PBEsol gives a substitutional cobalt impurity in diamond-cubic Ge (space group Fd-3m) (neutral, 1 unpaired electron) (remark: from a small supercell, whose images affect the defect strongly; the host's gap nearly or wholly closes in this functional; sensitive to a small gap between the defect's levels) a radial force constant k_r between Co and each of its 3 nearest Ge neighbours of 7.4 eV/Å² and a bond-stretching force constant k between Co and its 4th closest Ge atom of 8.0 eV/Å².